Simulation summary

r2SCAN predicts that Cs2CuSb [Cmcm] has a formation energy of -0.4 eV per atom. HSE06 predicts that half-Heusler LiMgSb [F-43m] has a calculated band gap of 1.4 eV. PBEsol gives Sc6FeHg2 [P-62m] a volume of 21 Å³ per atom. r2SCAN predicts that Zr5TiNi3 [Fmmm] has a density of 7.09 g/cm³, an energy above competing phases of 21 meV/atom, a cohesive energy of 5.52 eV/atom and a states at Fermi level of 0.88 per eV per atom.